Formula & Symmetry & Case & Functional & Remark & Result \\
\hline
purple plague (AuAl$_2$) & - & (001) biaxial strain, ε = +1.2% & EAM (force field) & - & energy relative to the unstrained cell -1.507 meV/atom; mean in-plane stress, positive in tension -0.873 GPa \\
kesterite CZTSe & - & (001) biaxial strain, ε = +2% & r²SCAN & - & energy relative to the unstrained cell 4.107 meV/atom; mean in-plane stress, positive in tension 1.389 GPa \\
RbKBr$_2$F$_2$ & Cmcm, No. 63 & (100) biaxial strain, ε = +3% & GGA-PBEsol & - & energy relative to the unstrained cell 6.696 meV/atom; mean in-plane stress, positive in tension 1.319 GPa \\
rock-salt strontium sulfide & Fm$\bar{3}$m, No. 225 & +0.8% [111] uniaxial strain & GGA-PBEsol & - & energy relative to the unstrained cell 0.348 meV/atom; uniaxial stress, positive in tension 0.547 GPa \\
alpha′-Ag$_3$In & - & under +2.25% shear between [001] and [110] & HSE & doubtful & energy relative to the unstrained cell 1.513 meV/atom \\
Pb3Sn2S2Se3 & R3m & -1.5% biaxial strain in the (11-20) plane & SevenNet-0 (machine-learned potential) & - & energy relative to the unstrained cell 2.635 meV/atom; mean in-plane stress, positive in tension -1.151 GPa \\
palladium diselenide & P2$_1$/c, No. 14 & (001) biaxial strain, ε = +2% & optB88-vdW & - & energy relative to the unstrained cell 3.798 meV/atom; mean in-plane stress, positive in tension 1.349 GPa \\
HfZrGe2O8 & I-4m2 & +1.6% biaxial strain in the (100) plane & r²SCAN & - & energy relative to the unstrained cell 8.839 meV/atom; mean in-plane stress, positive in tension 7.337 GPa \\
MgZn$_5$O$_6$ & P$\bar{3}$m1, No. 164 & +0.5% [0001] uniaxial strain & GGA-PBEsol & - & energy relative to the unstrained cell 0.180 meV/atom; uniaxial stress, positive in tension 1.207 GPa \\
ScInN$_2$ & R3m, No. 160 & +0.75% [0001] uniaxial strain & GGA-PBEsol & - & energy relative to the unstrained cell 0.420 meV/atom; uniaxial stress, positive in tension 1.370 GPa \\
ScAl2N3 & I-4m2 & -0.75% uniaxial strain along [100] & GGA-PBEsol & - & energy relative to the unstrained cell 0.520 meV/atom; uniaxial stress, positive in tension -1.801 GPa \\
InGa$_2$N$_3$ & Imm2, No. 44 & (100) biaxial strain, ε = +2% & r²SCAN & - & energy relative to the unstrained cell 11.28 meV/atom; mean in-plane stress, positive in tension 7.112 GPa \\
RuAl$_2$ & Fddd, No. 70 & +0.75% [010] uniaxial strain & GGA-PBEsol & - & energy relative to the unstrained cell 0.689 meV/atom; uniaxial stress, positive in tension 2.243 GPa \\
CsNa$_2$BiBr$_6$ & R3, No. 146 & (0001) biaxial strain, ε = +2.4% & PET-OMat-S (machine-learned potential) & - & energy relative to the unstrained cell 2.760 meV/atom; mean in-plane stress, positive in tension 0.476 GPa \\
HfTiCu & I4mm & +1.5% uniaxial strain along [100] & PET-OMat-S (machine-learned potential) & - & energy relative to the unstrained cell 1.398 meV/atom; uniaxial stress, positive in tension 1.760 GPa \\
CaScCu$_2$Pb$_2$ & P$\bar{3}$m1, No. 164 & +1.5% biaxial strain in (0001), no Poisson relaxation & LDA & doubtful & energy relative to the unstrained cell 5.282 meV/atom \\
In2Al5P3As4 & R3m & -3% uniaxial strain along [0001] & r²SCAN & - & energy relative to the unstrained cell 8.939 meV/atom; uniaxial stress, positive in tension -4.064 GPa \\
MgZn2O3 & I-4m2 & -2% biaxial strain in the (001) plane & r²SCAN & - & energy relative to the unstrained cell 3.356 meV/atom; mean in-plane stress, positive in tension -2.227 GPa \\
Ge8SiC & Imm2 & -3.6% biaxial strain in the (001) plane, other dimensions held & PET-OMAD-S (machine-learned potential) & - & energy relative to the unstrained cell 32.50 meV/atom; mean in-plane stress, positive in tension -7.896 GPa \\
K4SeSO6 & P3m1 & -2% biaxial strain in the (0001) plane & LDA & - & energy relative to the unstrained cell 3.276 meV/atom; mean in-plane stress, positive in tension -1.542 GPa \\
MgCd3SeTe3 & Pmm2 & -2% uniaxial strain along [010] & PET-MAD-S 1.6 (machine-learned potential) & - & energy relative to the unstrained cell 1.677 meV/atom; uniaxial stress, positive in tension -0.826 GPa \\
BeZn$_3$Te$_4$ & I$\bar{4}$2m, No. 121 & (001) biaxial strain, ε = -2% & WC & - & energy relative to the unstrained cell 5.616 meV/atom; mean in-plane stress, positive in tension -1.630 GPa \\
Hf$_2$TiPt$_9$ & P$\bar{3}$m1, No. 164 & (0001) biaxial strain, ε = -1.5% & PET-OMAD-S (machine-learned potential) & - & energy relative to the unstrained cell 10.56 meV/atom; mean in-plane stress, positive in tension -7.653 GPa \\
Cd$_2$Fe$_3$Si & R$\bar{3}$m, No. 166 & (0001) biaxial strain, ε = +2.4% & vdW-DF-cx & doubtful & energy relative to the unstrained cell 12.74 meV/atom \\